crystal & space group & system & theory & remark & result \\
\hline
(311) Ru surface & Fm-3m & outermost Ru atom of a relaxed 1×1 slab, thickness 16.0 Å, interlayer spacing 1.14 Å at the cleavage plane & r2SCAN meta-GGA & r2SCAN probably overstates the clean faces' magnetism & z − z$_{bulk}$ (z along the outward surface normal) -0.16 Å; magnitude of the lateral shift from the unrelaxed bulk position 0.02 Å; Bader charge -0.07 e; d$_{min}$(Ru-Ru) 2.54 Å \\
Co & Fm-3m & kink in the A step (close-packed, with a square microfacet) on the (111) surface, unreconstructed, from the vicinal (9 7 13) surface with kinks 6.1 Å apart and terraces 8.2 Å wide, for the Co atom with 7 neighbours within 2.94 Å & DFT (PBEsol) & - & displacement u$_⊥$ from the bulk lattice site (normal to the vicinal plane, positive outwards) -0.12 Å; mean signed deviation of bond lengths from their bulk values -2.1 %; mean energy of the filled d states (E$_F$ set to zero) -2.04 eV; atomic magnetic moment 1.82 μ_B \\